Within PBEsol (partly with r2SCAN force constants) + T-matrix and Boltzmann transport, silicon-site iron in 3C-carborundum (charge -1, 5 unpaired electrons, no free-carrier scattering) (remark: the same calculation in r2SCAN missed its lab check on dopants that give free carriers; the defect's scattering is probably a little low; leaves out scattering by the defect's spin or reorientation; may not be converged in the phonon mesh) is found to have a critical defect density n$_{c}$ for a 10% loss of lattice thermal conductivity (LTC) at 300 K of 4.9e+18 cm^-3 and a critical defect density n$_{c}$ for a 50% loss of lattice thermal conductivity (LTC) at 300 K of 1e+20 cm^-3. Sb on Al's site in alpha-Al2O3 [R-3c] (neutral, averaged over directions) was studied in PBEsol (partly with r2SCAN force constants) + T-matrix and Boltzmann transport (remark: the same calculation in r2SCAN missed its lab check; may not be converged in the phonon mesh), where its critical defect density n$_{c}$ for a 10% loss of lattice thermal conductivity (LTC) at 300 K equals 1.6e+19 cm^-3 and its critical defect density n$_{c}$ for a 50% loss of lattice thermal conductivity (LTC) at 300 K equals 3e+20 cm^-3. Within r2SCAN + T-matrix and Boltzmann transport, Cl on C's site in C [Fd-3m] (charge +2, 1 unpaired electron, no free-carrier scattering) (remark: this method missed its lab check on dopants that give free carriers; leaves out scattering by the defect's spin or reorientation) is found to have a critical defect density n$_{c}$ for a 10% loss of lattice thermal conductivity (LTC) at 300 K of 1.2e+18 cm^-3 and a critical defect density n$_{c}$ for a 50% loss of lattice thermal conductivity (LTC) at 300 K of 1.7e+19 cm^-3. Silicon-site beryllium in β-trisilicon tetranitride (charge -2, no free-carrier scattering, averaged over directions) was studied in HSE06 (partly with r2SCAN force constants) + T-matrix and Boltzmann transport (remark: the same calculation in r2SCAN missed its lab check on dopants that give free carriers; the defect's scattering is probably a little low; the change in the bonds probably reaches beyond the atoms calculated; this method makes the pure crystal's conductivity far too high; a defect's relative effect may be much too large), where its critical defect density n$_{c}$ for a 10% loss of lattice thermal conductivity (LTC) at 300 K equals 3.4e+19 cm^-3 and its critical defect density n$_{c}$ for a 50% loss of lattice thermal conductivity (LTC) at 300 K equals 5.8e+20 cm^-3. Within HSE06 (partly with r2SCAN force constants) + T-matrix and Boltzmann transport, gallium-site calcium in beta-gallium sesquioxide [#12] (octahedral Ga site, charge -1, no free-carrier scattering, averaged over directions) (remark: the same calculation in r2SCAN missed its lab check on dopants that give free carriers; the defect's scattering is probably a little low) is found to have a critical defect density n$_{c}$ for a 10% loss of lattice thermal conductivity (LTC) at 300 K of 1.2e+20 cm^-3. Within r2SCAN + T-matrix and Boltzmann transport, germanium-site gold in zinc-blende Ge$_{0.5}$Si$_{0.5}$ (ordered model, charge -1, no free-carrier scattering) (remark: this method missed its lab check on dopants that give free carriers; rough, as its electronic state depends on the k-points; the real, disordered material conducts heat much less well; sensitive to a small gap between the defect's levels) is found to have a critical defect density n$_{c}$ for a 10% loss of lattice thermal conductivity (LTC) at 300 K of 3.7e+17 cm^-3 and a critical defect density n$_{c}$ for a 50% loss of lattice thermal conductivity (LTC) at 300 K of 1.1e+19 cm^-3. Gallium-site silicon in ZnInGaO$_{4}$ (IGZO) [#160] (ordered model, charge +1, no free-carrier scattering, averaged over directions) was studied in HSE06 (partly with r2SCAN force constants) + T-matrix and Boltzmann transport (remark: the same calculation in r2SCAN missed its lab check on dopants that give free carriers; the defect's scattering is probably a little low; the real, disordered material conducts heat much less well), where its critical defect density n$_{c}$ for a 10% loss of lattice thermal conductivity (LTC) at 300 K equals 2.1e+20 cm^-3.